Simulation summary

Q: What does HSE06 with spin–orbit coupling give for valence-band holes in Ir₃ScSi₇ (space group No. 167)?
A: The Seebeck coefficient α for a doping density of 1e+18/cm³ at 600 K is -33 μV K⁻¹, the Seebeck coefficient α for a doping density of 1e+19/cm³ at 600 K is -18 μV K⁻¹ and the Seebeck coefficient α for a doping density of 1e+20/cm³ at 600 K is 62 μV K⁻¹.

Q: What does HSE06 with spin–orbit coupling give for valence-band holes in LaP₅ (space group No. 11)?
A: The Seebeck coefficient α for a doping density of 1e+18/cm³ at 600 K is 527 μV K⁻¹, the Seebeck coefficient α for a doping density of 1e+19/cm³ at 600 K is 399 μV K⁻¹, the Seebeck coefficient α for a doping density of 1e+20/cm³ at 600 K is 215 μV K⁻¹ and the Seebeck coefficient α for a doping density of 1e+21/cm³ at 600 K is 64 μV K⁻¹.

Task: estimate the r2SCAN with spin–orbit coupling result for valence-band holes in SrHBr (space group No. 129).
Answer: Seebeck coefficient α for a doping density of 1e+18/cm³ at 600 K 646 μV K⁻¹, Seebeck coefficient α for a doping density of 1e+19/cm³ at 600 K 449 μV K⁻¹, Seebeck coefficient α for a doping density of 1e+20/cm³ at 600 K 267 μV K⁻¹ and Seebeck coefficient α for a doping density of 1e+21/cm³ at 600 K 149 μV K⁻¹

Q: What does HSE06 with spin–orbit coupling give for holes in CrO2F2 (space group P21/c) (remark: The holes are so heavy that they may hop rather than move in bands, which the calculation assumes)?
A: The Seebeck coefficient α for a doping density of 1e+18/cm³ at 600 K is 860 μV K⁻¹, the Seebeck coefficient α for a doping density of 1e+19/cm³ at 600 K is 661 μV K⁻¹, the Seebeck coefficient α for a doping density of 1e+20/cm³ at 600 K is 463 μV K⁻¹ and the Seebeck coefficient α for a doping density of 1e+21/cm³ at 600 K is 263 μV K⁻¹.

Task: estimate the HSE06 with spin–orbit coupling result for valence-band holes in Zn₂Ge₃O₈ (space group No. 12).
Answer: Seebeck coefficient α for a doping density of 1e+18/cm³ at 600 K 726 μV K⁻¹, Seebeck coefficient α for a doping density of 1e+19/cm³ at 600 K 527 μV K⁻¹, Seebeck coefficient α for a doping density of 1e+20/cm³ at 600 K 330 μV K⁻¹ and Seebeck coefficient α for a doping density of 1e+21/cm³ at 600 K 145 μV K⁻¹

Q: What does r2SCAN with spin–orbit coupling give for valence-band holes in CaBa₃Ge₂O₈ (space group No. 164) (remark: The holes are so heavy that they may hop rather than move in bands, which the calculation assumes)?
A: The Seebeck coefficient α for a doping density of 1e+18/cm³ at 600 K is 862 μV K⁻¹, the Seebeck coefficient α for a doping density of 1e+19/cm³ at 600 K is 664 μV K⁻¹, the Seebeck coefficient α for a doping density of 1e+20/cm³ at 600 K is 466 μV K⁻¹ and the Seebeck coefficient α for a doping density of 1e+21/cm³ at 600 K is 271 μV K⁻¹.

Q: What does HSE06 with spin–orbit coupling give for valence-band holes in TaLaBa₂O₆ (space group No. 14)?
A: The Seebeck coefficient α for a doping density of 1e+18/cm³ at 600 K is 824 μV K⁻¹, the Seebeck coefficient α for a doping density of 1e+19/cm³ at 600 K is 626 μV K⁻¹, the Seebeck coefficient α for a doping density of 1e+20/cm³ at 600 K is 428 μV K⁻¹ and the Seebeck coefficient α for a doping density of 1e+21/cm³ at 600 K is 232 μV K⁻¹.

Task: estimate the HSE06 with spin–orbit coupling result for valence-band holes in CaSrBa₂Se₄ (space group No. 10).
Answer: Seebeck coefficient α for a doping density of 1e+18/cm³ at 600 K 600 μV K⁻¹, Seebeck coefficient α for a doping density of 1e+19/cm³ at 600 K 403 μV K⁻¹, Seebeck coefficient α for a doping density of 1e+20/cm³ at 600 K 217 μV K⁻¹ and Seebeck coefficient α for a doping density of 1e+21/cm³ at 600 K 82 μV K⁻¹

Q: What does HSE06 with spin–orbit coupling give for electrons in the conduction band of TlSb₄F₁₃ (space group No. 82)?
A: The Seebeck coefficient α for a doping density of 1e+18/cm³ at 600 K is -663 μV K⁻¹, the Seebeck coefficient α for a doping density of 1e+19/cm³ at 600 K is -465 μV K⁻¹, the Seebeck coefficient α for a doping density of 1e+20/cm³ at 600 K is -275 μV K⁻¹ and the Seebeck coefficient α for a doping density of 1e+21/cm³ at 600 K is -121 μV K⁻¹.

Q: What does HSE06 with spin–orbit coupling give for holes in Bi6SeO12 (space group R-3)?
A: The Seebeck coefficient α for a doping density of 1e+18/cm³ at 600 K is 729 μV K⁻¹, the Seebeck coefficient α for a doping density of 1e+19/cm³ at 600 K is 531 μV K⁻¹, the Seebeck coefficient α for a doping density of 1e+20/cm³ at 600 K is 334 μV K⁻¹ and the Seebeck coefficient α for a doping density of 1e+21/cm³ at 600 K is 148 μV K⁻¹.

Task: estimate the r2SCAN with spin–orbit coupling result for valence-band holes in GaCsS₂-mC16.
Answer: Seebeck coefficient α for a doping density of 1e+18/cm³ at 600 K 754 μV K⁻¹, Seebeck coefficient α for a doping density of 1e+19/cm³ at 600 K 556 μV K⁻¹, Seebeck coefficient α for a doping density of 1e+20/cm³ at 600 K 358 μV K⁻¹ and Seebeck coefficient α for a doping density of 1e+21/cm³ at 600 K 172 μV K⁻¹

Task: estimate the HSE06 with spin–orbit coupling result for electrons in the conduction band of CdHg₂Te₂S (space group No. 36).
Answer: Seebeck coefficient α for a doping density of 1e+18/cm³ at 600 K -222 μV K⁻¹ and Seebeck coefficient α for a doping density of 1e+19/cm³ at 600 K -87 μV K⁻¹

Task: estimate the r2SCAN with spin–orbit coupling result for holes in RbBiSiS4 (space group P21/c).
Answer: Seebeck coefficient α for a doping density of 1e+18/cm³ at 600 K 753 μV K⁻¹, Seebeck coefficient α for a doping density of 1e+19/cm³ at 600 K 554 μV K⁻¹, Seebeck coefficient α for a doping density of 1e+20/cm³ at 600 K 357 μV K⁻¹ and Seebeck coefficient α for a doping density of 1e+21/cm³ at 600 K 166 μV K⁻¹

Task: estimate the HSE06 with spin–orbit coupling result for electrons in the conduction band of CdMgS₂ (space group No. 115).
Answer: Seebeck coefficient α for a doping density of 1e+18/cm³ at 600 K -397 μV K⁻¹, Seebeck coefficient α for a doping density of 1e+19/cm³ at 600 K -207 μV K⁻¹ and Seebeck coefficient α for a doping density of 1e+20/cm³ at 600 K -68 μV K⁻¹

Q: What does HSE06 with spin–orbit coupling give for valence-band holes in Au₂BaSe₂ (space group No. 141)?
A: The Seebeck coefficient α for a doping density of 1e+18/cm³ at 600 K is 646 μV K⁻¹, the Seebeck coefficient α for a doping density of 1e+19/cm³ at 600 K is 448 μV K⁻¹, the Seebeck coefficient α for a doping density of 1e+20/cm³ at 600 K is 254 μV K⁻¹ and the Seebeck coefficient α for a doping density of 1e+21/cm³ at 600 K is 86 μV K⁻¹.

Q: What does r2SCAN with spin–orbit coupling give for holes in Mg2SnSiP4 (space group I-4)?
A: The Seebeck coefficient α for a doping density of 1e+18/cm³ at 600 K is 724 μV K⁻¹, the Seebeck coefficient α for a doping density of 1e+19/cm³ at 600 K is 526 μV K⁻¹, the Seebeck coefficient α for a doping density of 1e+20/cm³ at 600 K is 332 μV K⁻¹ and the Seebeck coefficient α for a doping density of 1e+21/cm³ at 600 K is 157 μV K⁻¹.

Task: estimate the r2SCAN with spin–orbit coupling result for electrons in the conduction band of MgNa₂B₄N₄H₂₀ (space group No. 88).
Answer: Seebeck coefficient α for a doping density of 1e+18/cm³ at 600 K -613 μV K⁻¹, Seebeck coefficient α for a doping density of 1e+19/cm³ at 600 K -415 μV K⁻¹, Seebeck coefficient α for a doping density of 1e+20/cm³ at 600 K -223 μV K⁻¹ and Seebeck coefficient α for a doping density of 1e+21/cm³ at 600 K -60 μV K⁻¹

Q: What does HSE06 with spin–orbit coupling give for electrons in the conduction band of ZnLaCsTe₃ (space group No. 63)?
A: The Seebeck coefficient α for a doping density of 1e+18/cm³ at 600 K is -580 μV K⁻¹, the Seebeck coefficient α for a doping density of 1e+19/cm³ at 600 K is -383 μV K⁻¹, the Seebeck coefficient α for a doping density of 1e+20/cm³ at 600 K is -191 μV K⁻¹ and the Seebeck coefficient α for a doping density of 1e+21/cm³ at 600 K is -55 μV K⁻¹.

Task: estimate the HSE06 with spin–orbit coupling result for valence-band holes in ZnCd₄Se₅ (space group No. 160).
Answer: Seebeck coefficient α for a doping density of 1e+18/cm³ at 600 K 576 μV K⁻¹, Seebeck coefficient α for a doping density of 1e+19/cm³ at 600 K 380 μV K⁻¹, Seebeck coefficient α for a doping density of 1e+20/cm³ at 600 K 202 μV K⁻¹ and Seebeck coefficient α for a doping density of 1e+21/cm³ at 600 K 84 μV K⁻¹

Q: What does HSE06 with spin–orbit coupling give for electrons in the conduction band of KNO₂ (space group No. 8) (remark: The electrons are so heavy that they may hop rather than move in bands, which the calculation assumes)?
A: The Seebeck coefficient α for a doping density of 1e+18/cm³ at 600 K is -840 μV K⁻¹, the Seebeck coefficient α for a doping density of 1e+19/cm³ at 600 K is -642 μV K⁻¹, the Seebeck coefficient α for a doping density of 1e+20/cm³ at 600 K is -444 μV K⁻¹ and the Seebeck coefficient α for a doping density of 1e+21/cm³ at 600 K is -245 μV K⁻¹.

Task: estimate the r2SCAN with spin–orbit coupling result for electrons in Cu2CdSnSeS3 (space group Cm) (remark: The undoped crystal's own electrons and holes change the coefficient by 10 μV/K or more up to 10¹⁸ per cm³ at 600 K and up to 10¹⁹ at 900 K, and the second set's often at heavier doping and lower temperature too. Those values hang on the gap, and on giving electrons and holes the same relaxation time. r2SCAN usually makes a gap too narrow. HSE06 gives these bands a gap of 0.97 eV).
Answer: Seebeck coefficient α for a doping density of 1e+18/cm³ at 600 K -145 μV K⁻¹, Seebeck coefficient α for a doping density of 1e+19/cm³ at 600 K -123 μV K⁻¹ and Seebeck coefficient α for a doping density of 1e+20/cm³ at 600 K -57 μV K⁻¹

Task: estimate the r2SCAN with spin–orbit coupling result for electrons in the conduction band of WCu₂Se₄ (space group No. 121) (remark: The undoped crystal's own electrons and holes change the coefficient by 10 μV/K or more up to 10¹⁸ per cm³ at 900 K, and the second set's often at heavier doping and lower temperature too. Those values hang on the gap, and on giving electrons and holes the same relaxation time. r2SCAN usually makes a gap too narrow. HSE06 gives these bands a gap of 1.89 eV).
Answer: Seebeck coefficient α for a doping density of 1e+18/cm³ at 600 K -773 μV K⁻¹, Seebeck coefficient α for a doping density of 1e+19/cm³ at 600 K -575 μV K⁻¹, Seebeck coefficient α for a doping density of 1e+20/cm³ at 600 K -378 μV K⁻¹ and Seebeck coefficient α for a doping density of 1e+21/cm³ at 600 K -194 μV K⁻¹

Task: estimate the r2SCAN with spin–orbit coupling result for valence-band holes in Ca(HSeO₃)₂·H₂O (space group No. 2) (remark: The holes are so heavy that they may hop rather than move in bands, which the calculation assumes).
Answer: Seebeck coefficient α for a doping density of 1e+18/cm³ at 600 K 761 μV K⁻¹, Seebeck coefficient α for a doping density of 1e+19/cm³ at 600 K 562 μV K⁻¹, Seebeck coefficient α for a doping density of 1e+20/cm³ at 600 K 363 μV K⁻¹ and Seebeck coefficient α for a doping density of 1e+21/cm³ at 600 K 157 μV K⁻¹

Task: estimate the r2SCAN with spin–orbit coupling result for valence-band holes in cubic YNaK₂F₆ (remark: The holes are so heavy that they may hop rather than move in bands, which the calculation assumes).
Answer: Seebeck coefficient α for a doping density of 1e+18/cm³ at 600 K 875 μV K⁻¹, Seebeck coefficient α for a doping density of 1e+19/cm³ at 600 K 676 μV K⁻¹, Seebeck coefficient α for a doping density of 1e+20/cm³ at 600 K 478 μV K⁻¹ and Seebeck coefficient α for a doping density of 1e+21/cm³ at 600 K 278 μV K⁻¹

Q: What does HSE06 with spin–orbit coupling give for electrons in the conduction band of C₆H₁₂MgO₁₄P₂ (space group No. 2)?
A: The Seebeck coefficient α for a doping density of 1e+18/cm³ at 600 K is -719 μV K⁻¹, the Seebeck coefficient α for a doping density of 1e+19/cm³ at 600 K is -520 μV K⁻¹, the Seebeck coefficient α for a doping density of 1e+20/cm³ at 600 K is -321 μV K⁻¹ and the Seebeck coefficient α for a doping density of 1e+21/cm³ at 600 K is -117 μV K⁻¹.

Task: estimate the HSE06 with spin–orbit coupling result for electrons in the conduction band of AlLuO₃ (space group No. 74).
Answer: Seebeck coefficient α for a doping density of 1e+18/cm³ at 600 K -531 μV K⁻¹, Seebeck coefficient α for a doping density of 1e+19/cm³ at 600 K -334 μV K⁻¹, Seebeck coefficient α for a doping density of 1e+20/cm³ at 600 K -154 μV K⁻¹ and Seebeck coefficient α for a doping density of 1e+21/cm³ at 600 K -44 μV K⁻¹

Task: estimate the r2SCAN with spin–orbit coupling result for electrons in the conduction band of C₁₄H₆AgN₇O₃ (space group No. 8) (remark: The undoped crystal's own electrons and holes change the coefficient by 10 μV/K or more up to 10¹⁸ per cm³ at 900 K, and the second set's often at heavier doping and lower temperature too. Those values hang on the gap, and on giving electrons and holes the same relaxation time. r2SCAN usually makes a gap too narrow. HSE06 gives these bands a gap of 2.79 eV).
Answer: Seebeck coefficient α for a doping density of 1e+18/cm³ at 600 K -763 μV K⁻¹, Seebeck coefficient α for a doping density of 1e+19/cm³ at 600 K -564 μV K⁻¹, Seebeck coefficient α for a doping density of 1e+20/cm³ at 600 K -366 μV K⁻¹ and Seebeck coefficient α for a doping density of 1e+21/cm³ at 600 K -165 μV K⁻¹

Task: estimate the HSE06 with spin–orbit coupling result for electrons in the conduction band of CuBO₂ (space group No. 122).
Answer: Seebeck coefficient α for a doping density of 1e+18/cm³ at 600 K -498 μV K⁻¹, Seebeck coefficient α for a doping density of 1e+19/cm³ at 600 K -303 μV K⁻¹ and Seebeck coefficient α for a doping density of 1e+20/cm³ at 600 K -128 μV K⁻¹

Q: What does r2SCAN with spin–orbit coupling give for valence-band holes in AlScY₂O₆ (space group No. 14)?
A: The Seebeck coefficient α for a doping density of 1e+18/cm³ at 600 K is 758 μV K⁻¹, the Seebeck coefficient α for a doping density of 1e+19/cm³ at 600 K is 560 μV K⁻¹, the Seebeck coefficient α for a doping density of 1e+20/cm³ at 600 K is 366 μV K⁻¹ and the Seebeck coefficient α for a doping density of 1e+21/cm³ at 600 K is 196 μV K⁻¹.

Q: What does HSE06 with spin–orbit coupling give for valence-band holes in LiMgN₂H₁₈B₃ (space group No. 176) (remark: The holes are so heavy that they may hop rather than move in bands, which the calculation assumes)?
A: The Seebeck coefficient α for a doping density of 1e+18/cm³ at 600 K is 806 μV K⁻¹, the Seebeck coefficient α for a doping density of 1e+19/cm³ at 600 K is 608 μV K⁻¹, the Seebeck coefficient α for a doping density of 1e+20/cm³ at 600 K is 410 μV K⁻¹ and the Seebeck coefficient α for a doping density of 1e+21/cm³ at 600 K is 218 μV K⁻¹.

Q: What does HSE06 with spin–orbit coupling give for electrons in the conduction band of AlInP₂ (space group No. 122)?
A: The Seebeck coefficient α for a doping density of 1e+18/cm³ at 600 K is -529 μV K⁻¹, the Seebeck coefficient α for a doping density of 1e+19/cm³ at 600 K is -337 μV K⁻¹, the Seebeck coefficient α for a doping density of 1e+20/cm³ at 600 K is -181 μV K⁻¹ and the Seebeck coefficient α for a doping density of 1e+21/cm³ at 600 K is -73 μV K⁻¹.

Q: What does r2SCAN with spin–orbit coupling give for electrons in the conduction band of ZnAg₂SiTe₄ (space group No. 82) (remark: The undoped crystal's own electrons and holes change the coefficient by 10 μV/K or more up to 10¹⁸ per cm³ at 900 K, and the second set's often at heavier doping and lower temperature too. Those values hang on the gap, and on giving electrons and holes the same relaxation time. r2SCAN usually makes a gap too narrow. HSE06 gives these bands a gap of 1.38 eV)?
A: The Seebeck coefficient α for a doping density of 1e+18/cm³ at 600 K is -451 μV K⁻¹, the Seebeck coefficient α for a doping density of 1e+19/cm³ at 600 K is -276 μV K⁻¹, the Seebeck coefficient α for a doping density of 1e+20/cm³ at 600 K is -148 μV K⁻¹ and the Seebeck coefficient α for a doping density of 1e+21/cm³ at 600 K is -66 μV K⁻¹.